Task: estimate the hybrid DFT (HSE06) result for Li4NiGeO6 (C2).
Answer: calculated band gap E_g 3.19 eV

Task: estimate the r2SCAN+rVV10 result for C7H5LaO7S (P-1).
Answer: La 5d electron count per atom (filled states) 1.1, mean energy of the filled lanthanum 5d states measured from the valence band edge -4.57 eV, La 4f electron count per atom (filled states) 0.2, mean energy of the filled lanthanum 4f states measured from the valence band edge -3.15 eV, H 1s electron count per atom (filled states) 0.6 and mean energy of the filled hydrogen 1s states measured from the valence band edge -6.41 eV

Task: estimate the DFT (r2SCAN) result for Sr3Cu2Ga2 (Pbcm).
Answer: copper electric field gradient (V_zz) 6.93 ×10²¹ V/m², quadrupole asymmetry parameter for copper 0.14, absolute value of eQV_zz/h at the copper nucleus 36.9 MHz and frequency of the uppermost Cu NQR line 18.5 MHz

Task: estimate the DFT (r2SCAN) result for NbCoRu2 (P4/mmm).
Answer: Co–Ru nearest-neighbor distance 2.68 Å and Nb–Ru nearest-neighbor distance 2.68 Å

Task: estimate the DFT (r2SCAN) result for NbRhGe (P-6m2).
Answer: imaginary part of the interband dielectric function at 0.5 eV 44, imaginary part of the interband dielectric function at 0.75 eV 29, imaginary part of the interband dielectric function at 1 eV 26, imaginary part of the interband dielectric function at 1.25 eV 32, imaginary part of the interband dielectric function at 1.5 eV 34 and imaginary part of the interband dielectric function at 2 eV 25

Task: estimate the r2SCAN+rVV10 result for BaSbAs2 (C2/m).
Answer: DOS at the Fermi level (SOC included) 0.06 per eV per atom

Task: estimate the DFT (r2SCAN) result for InGa (Pmmm).
Answer: imaginary part of the interband dielectric function at 3 eV 4.8 and imaginary part of the interband dielectric function at 5 eV 0.98

Q: What does r2SCAN+rVV10 give for Tl2BiP2S7 (C2/c)?
A: The mean atoms-in-molecules (AIM) basin volume for Tl is 32.0 Å^3, the mean atoms-in-molecules (AIM) basin volume for Bi is 21.2 Å^3, the mean atoms-in-molecules (AIM) basin volume for P is 10.1 Å^3 and the mean atoms-in-molecules (AIM) basin volume for S is 28.3 Å^3.

Task: estimate the hybrid DFT (HSE06) result for TlVCl6 (R-3).
Answer: calculated direct band gap 1.77 eV, calculated E_g^SOC 1.61 eV and calculated E_g^dir (with SOC) 1.76 eV

Task: estimate the DFT (r2SCAN) result for CaSc2Ga6 (Immm).
Answer: ρλ along the worst axis 61.5 ×10⁻¹⁶ Ω m²

Task: estimate the r2SCAN+U result for Ra2MnMoO6 (Fm-3m).
Answer: net magnetic moment μ 0.00 μB per atom

Q: What does DFT (r2SCAN) give for CaBi3O6 (R-3)?
A: The imaginary part of the interband dielectric function at 0.5 eV is 0.67, the imaginary part of the interband dielectric function at 0.75 eV is 0.87, the imaginary part of the interband dielectric function at 1 eV is 1.3, the imaginary part of the interband dielectric function at 1.25 eV is 1.6, the imaginary part of the interband dielectric function at 1.5 eV is 0.68 and the imaginary part of the interband dielectric function at 2 eV is 1.1.

Task: estimate the DFT (r2SCAN) result for Ba6RhAgAu2 (R3).
Answer: shear modulus G 8.5 GPa, Young's modulus E 22.0 GPa, ν 0.30, density 5.57 g/cc, bulk modulus under hydrostatic loading 18.6 GPa and universal anisotropy index (5G_V/G_R + K_V/K_R − 6) 0.41

Q: What does r2SCAN+rVV10 give for C7H15B10CoS2 (P-1)?
A: The formation enthalpy is -0.06 eV per atom.

Task: estimate the hybrid DFT (HSE06) result for PbCd2O4 (Pbam).
Answer: calculated direct band gap 1.27 eV, calculated E_g^SOC 1.17 eV and calculated E_g^dir (with SOC) 1.28 eV
Measurements on PbCd2O4 (amorphous) find an optical gap of 1.8 eV.

Task: estimate the DFT (r2SCAN) result for Zr3Pt (Cmcm).
Answer: Zr–Pt nearest-neighbor distance 2.74 Å

Q: What does r2SCAN+rVV10 give for C6H8CdN10O4 (C2/c)?
A: The bulk elastic modulus is 22 GPa.

Task: estimate the DFT (r2SCAN) result for Cu3Au4Ga (Pmma).
Answer: ρλ along the worst axis 10.8 ×10⁻¹⁶ Ω m²

Task: estimate the DFT (r2SCAN) result for Ca2Pt3Al4Si (P-4m2).
Answer: calcium electric field gradient (V_zz) 1.65 ×10²¹ V/m², quadrupole asymmetry parameter for calcium 0.41, absolute value of eQV_zz/h at the calcium nucleus 1.63 MHz, frequency of the uppermost Ca NQR line 0.343 MHz, silicon electric field gradient (V_zz) -4.48 ×10²¹ V/m² and quadrupole asymmetry parameter for silicon 0.00

Task: estimate the DFT (r2SCAN) result for HfFeAs (Pnma).
Answer: mean Bader charge on hafnium atoms 1.45 e, mean Bader charge on iron atoms 0.05 e and mean Bader charge on arsenic atoms -1.50 e

Q: What does r2SCAN+rVV10 give for NH4NiWSe4 (P1)?
A: The average volume per atom is 17.1 A^3/atom.

Task: estimate the r2SCAN+rVV10 result for Pr5Bi3 (P63/mcm).
Answer: Pr 5d electron count per atom (filled states) 2.2, occupied Pr 5d band center relative to the Fermi level -1.56 eV, Bi 6s electron count per atom (filled states) 1.6, occupied Bi 6s band center relative to the Fermi level -11.02 eV, Bi 6p electron count per atom (filled states) 3.6 and occupied Bi 6p band center relative to the Fermi level -2.61 eV

Task: estimate the r2SCAN+rVV10 result for AuSnBi2 (P4/nmm).
Answer: reflectance (λ = 450 nm) 69 %, reflectance (λ = 550 nm) 70 %, reflectance (λ = 633 nm) 71 % and reflectance (λ = 650 nm) 71 %

Q: What does DFT (r2SCAN) give for RuAsSe (P21)?
A: The rate of change of the band gap with pressure is 8.9 meV/GPa, the calculated V(dE_g/dV) is -1.30 eV, the calculated volume deformation potential of the minimum direct band gap is -1.01 eV and the bulk modulus under hydrostatic loading is 146 GPa.